(11-20)-oriented CaCdPH surface [P6_3mc], 10.5 Å thick film by PET-MAD-S 1.6 (machine-learned potential) -> γ_surf 0.76 J m-2